Calculated properties

Within MACE-MPA-0 (machine-learned potential), Al4SiO8 (C2/m) is found to have an E_form of -3.08 eV atom⁻¹.